Calculated properties

| Compound | Case | Theory | Remark | Preferred charge state for a Fermi level at the valence band top of amorphous InGaZn₄O₇ [e] | q at EF = E_CBM of amorphous InGaZn₄O₇ [e] |
|---|---|---|---|---|---|
| Ge substituting for Zn, with H added, near the a-Al₂O₃/a-InGaZn₄O₇ interface | 2.3 Å into the amorphous InGaZn4O7 from interface 1 | HISS | one site in one model; shallow levels aren't counted; includes a wider rearrangement of the stack; its depth differs with its charge | 3 | 1 |